Computed values

## Pt3TeS2Se3 [Cm]
r²SCAN+D3(BJ) results
lowest optical phonon at the zone centre (negative if imaginary): 68.04 cm⁻¹

## Cu2HgSiS4 [I-42m]
LDA results
elastic constant C13: 79.76 GPa
elastic constant C33: 116.2 GPa
elastic constant C44: 41.80 GPa
Poisson's ratio (Hill average): 0.347
longitudinal speed of sound in a polycrystal: 4.990 km/s
transverse speed of sound in a polycrystal: 2.416 km/s